Pb2Sn2S3Te [Pmm2], -1.2% uniaxial strain along [100] by DFT (r2SCAN) => total energy per atom referenced to zero strain 0.731 meV atom⁻¹, applied uniaxial stress (σ > 0 for tension) -0.655 GPa
delafossite ScCuO2 [R-3m], +4.5% biaxial strain in the (11-20) plane by DFT (PBEsol) => total energy per atom referenced to zero strain 49.35 meV atom⁻¹, average in-plane stress (tensile positive) 13.45 GPa
PdAu [R-3m], -3% biaxial strain in the (11-20) plane by PET-OMAD-S (machine-learned potential) => total energy per atom referenced to zero strain 18.93 meV atom⁻¹, average in-plane stress (tensile positive) -6.372 GPa
TaAs [I4$_1$md, No. 109], under +1.8% shear between [110] and [001] by PET-OMAD-S (machine-learned potential) => total energy per atom referenced to zero strain 1.534 meV atom⁻¹, shear stress 1.594 GPa